DFT results

We ran r²SCAN on a neutral Ir vacancy in MgTaIr2 (P4/mmm) (32-atom cell) and found that its density of states within about 0.4 eV of the Fermi level is 0.527 states/eV per atom.

We ran GAM on O15Sb2Sr5Ta2 (#156) (remark: doubtful: it includes the strain energy of another functional's geometry) and found that its formation energy is -2.24 eV/atom.

We ran HSE06 on the CHfNZr(11-20) surface (#156) (slab thickness = 8.0 Å) and found that its density of states within about 0.2 eV of the Fermi level is 0.239 states/eV per atom.

When a Zn_Fe center in Fe2GaO9Sr3 (#164) (1 in every 6 substituted) is calculated with PBEsol+DMFT, the largest lasting moment of a d shell in the paramagnet is 2.954 μB and the largest instantaneous moment of a d shell is 3.210 μB.

We ran rev-vdW-DF2 on the As4W5(110) surface (#87) (slab thickness = 20.3 Å) and found that its work function is 4.26 eV.

When a Sr_Sc center in AlLa2O6Sc (#14) (1 in every 4 substituted) is calculated with HSE06 (remark: doubtful: it includes the strain energy of another functional's geometry), the substitution energy is 7.56 eV.

We ran HSE06 on F6LiPdRb (#149) and found that its theoretical widest gap near the Fermi level is 4.740 eV and its theoretical gap between filled and empty levels is 4.740 eV.

We ran r²SCAN on Al3LaO12Sr3Ta (#38) and found that its lattice constant a is 3.885 Å, its lattice constant b is 10.85 Å and its lattice constant c is 10.89 Å.